Calculated properties

Compound  Symmetry  System  Functional  Remark  Result  measured
rhombohedral BaTiO3  -  under uniaxial strain of +2.25% in the [11-20] direction  GGA-PBEsol  -  minimum optical phonon frequency ω_min at the Γ point (imaginary modes negative) 106.3 cm-1; mean electronic dielectric constant ε∞ 5.876; directionally averaged long-wavelength refractive index 2.424  unstrained BaTiO3 (P4mm): electronic permittivity 5.8 (square of refractive index); unstrained BaTiO3 (perovskite): refractive index 2.4 (optical)
As2 Hg3 In3 P1 Se3  Cm  +1.5% equibiaxial strain in (010)  r²SCAN  -  minimum optical phonon frequency ω_min at the Γ point (imaginary modes negative) 27.85 cm-1  -
Nb1 W2  Cmcm  -  r²SCAN  -  minimum optical phonon frequency ω_min at the Γ point (imaginary modes negative) 123.0 cm-1  -
ordered Zn0.4Hg0.6Te  I-4m2  -  PET-OMAD-S+D3(BJ) (machine-learned potential)  -  minimum optical phonon frequency ω_min at the Γ point (imaginary modes negative) 10.81 cm-1  -
Co6 Ta1 Ti1  P4/mmm  -  MACE-MPA-0 (machine-learned potential)  -  minimum optical phonon frequency ω_min at the Γ point (imaginary modes negative) 124.4 cm-1  -
Cs6 O1 Te2  P-3m1  -  r²SCAN  -  minimum optical phonon frequency ω_min at the Γ point (imaginary modes negative) 20.30 cm-1; mean electronic dielectric constant ε∞ 4.033; directionally averaged long-wavelength refractive index 2.008; Δn (ne − no) 0.005  -
Ge2 La1 Mn1 Pd1  I-4m2  +1% equibiaxial strain in (110)  HSE06  -  minimum optical phonon frequency ω_min at the Γ point (imaginary modes negative) 79.68 cm-1  -
C4 Si2 V1 W1  P3m1  lattice fixed to that of HfWSi2C4  r²SCAN  -  minimum optical phonon frequency ω_min at the Γ point (imaginary modes negative) 98.29 cm-1  -
Hf1 Zn3 Zr2  P4/mmm  -  PET-OMat-S (machine-learned potential)  -  minimum optical phonon frequency ω_min at the Γ point (imaginary modes negative) 82.74 cm-1  -
Ag5 Si1  P-62m  -  GGA-PBEsol  -  minimum optical phonon frequency ω_min at the Γ point (imaginary modes negative) 75.67 cm-1; ρph(300 K) in the ab plane 16.52 μΩ-cm; c-axis resistivity due to electron-phonon scattering at 300 K 10.65 μΩ-cm; λep 0.574; mean free path of electrons at 300 K 7.640 nm  -
Ga3AlN4  I-42m  -1.5% uniaxial strain along [001]  r²SCAN  -  minimum optical phonon frequency ω_min at the Γ point (imaginary modes negative) 211.4 cm-1  -
La1 Nb1 O8 Si2  I-4  -  GGA-PBEsol  -  minimum optical phonon frequency ω_min at the Γ point (imaginary modes negative) 90.34 cm-1; mean electronic dielectric constant ε∞ 5.086; average κL at 300 K 3.458 W/(m·K); basal-plane (⊥ c) lattice thermal conductivity at T = 300 K 4.100 W/(m·K); c-axis lattice thermal conductivity at 300 K 2.173 W/(m·K); Tr(κL)/3 at 300 K with zero isotopic mass variance 3.460 W/(m·K)  -
ordered PbTe0.6S0.2Se0.2  Cm  -  HSE06  -  minimum optical phonon frequency ω_min at the Γ point (imaginary modes negative) 24.38 cm-1  -
Mg1 S3 Sn1  Pnma  -  r²SCAN  -  minimum optical phonon frequency ω_min at the Γ point (imaginary modes negative) -115.9 cm-1  -
In1 Pt2 Sc3  P4/mmm  -  MACE-MPA-0 (machine-learned potential)  -  minimum optical phonon frequency ω_min at the Γ point (imaginary modes negative) 56.92 cm-1  -
stannite Cu2HgSnS4  -  +1.5% equibiaxial strain in (001)  BEEF-vdW  -  minimum optical phonon frequency ω_min at the Γ point (imaginary modes negative) 41.72 cm-1  -
KNa2ZnH5  Immm  -1.5% biaxial strain in the (001) plane  r²SCAN  -  minimum optical phonon frequency ω_min at the Γ point (imaginary modes negative) 83.52 cm-1; mean electronic dielectric constant ε∞ 3.836; directionally averaged long-wavelength refractive index 1.958  -
Bi1 Na1 Te2 Zr2  R-3m  pressurized to 4.5 GPa  PET-OMAD-S (machine-learned potential)  doubtful: it relaxed to a cell whose proportions differ from the given one's by over 8%  minimum optical phonon frequency ω_min at the Γ point (imaginary modes negative) 71.27 cm-1  -
O6 Sr1 Te1 Zn2  R-3  -  r²SCAN  -  minimum optical phonon frequency ω_min at the Γ point (imaginary modes negative) 101.6 cm-1; mean electronic dielectric constant ε∞ 3.306; directionally averaged long-wavelength refractive index 1.818; Δn (ne − no) -0.172  -
C3 Mo1 Nb1 Ta1  P4mm  -  PET-OMat-S (machine-learned potential)  -  minimum optical phonon frequency ω_min at the Γ point (imaginary modes negative) -36.91 cm-1  -
Ba1 Ge2 In4 Si1  P4/mmm  -  GGA-PBEsol  -  minimum optical phonon frequency ω_min at the Γ point (imaginary modes negative) 30.74 cm-1  -
Cu3 Ir2 Pt1  P-6m2  -  HSE06  -  minimum optical phonon frequency ω_min at the Γ point (imaginary modes negative) 38.99 cm-1  -
Ba1 O1 Se1 Zn1  P3m1  lattice fixed to that of BaZnOTe  PET-MAD-S 1.6 (machine-learned potential)  -  minimum optical phonon frequency ω_min at the Γ point (imaginary modes negative) 66.01 cm-1  -
Mg1 Pd3 Pt2  P-3m1  -  GGA-PBEsol  -  minimum optical phonon frequency ω_min at the Γ point (imaginary modes negative) 86.42 cm-1  -
P2 Pd2 Y1  P4/mmm  -  PET-OMat-S (machine-learned potential)  -  minimum optical phonon frequency ω_min at the Γ point (imaginary modes negative) 58.65 cm-1  -
Ni1 Pd2 Sc3  P4/mmm  -3% [110] uniaxial strain, lateral dimensions fixed  r²SCAN  -  minimum optical phonon frequency ω_min at the Γ point (imaginary modes negative) 76.41 cm-1  -
In6AlAs7  R3m  -  GGA-PBEsol  -  minimum optical phonon frequency ω_min at the Γ point (imaginary modes negative) 25.02 cm-1; average κL at 300 K 14.65 W/(m·K); basal-plane (⊥ c) lattice thermal conductivity at T = 300 K 16.04 W/(m·K); c-axis lattice thermal conductivity at 300 K 11.88 W/(m·K); Tr(κL)/3 at 300 K with zero isotopic mass variance 14.67 W/(m·K)  -
In1 V2  I4/mmm  -  HSE06  -  minimum optical phonon frequency ω_min at the Γ point (imaginary modes negative) 164.6 cm-1  -
Ba2N2H  C2/c  +1% biaxial strain in the (001) plane  SevenNet-0 (machine-learned potential)  -  minimum optical phonon frequency ω_min at the Γ point (imaginary modes negative) 51.18 cm-1  -
orthorhombic BeSiN2  Pna21  -  SevenNet-0 (machine-learned potential)  -  minimum optical phonon frequency ω_min at the Γ point (imaginary modes negative) 272.8 cm-1  -
Cd3 Hg2 Mg1 Se6  P3m1  -  N12  -  minimum optical phonon frequency ω_min at the Γ point (imaginary modes negative) 19.02 cm-1  -
Pt5 Se1 Zn1  P4/mmm  -  SevenNet-l3i5 (machine-learned potential)  -  minimum optical phonon frequency ω_min at the Γ point (imaginary modes negative) 65.04 cm-1  -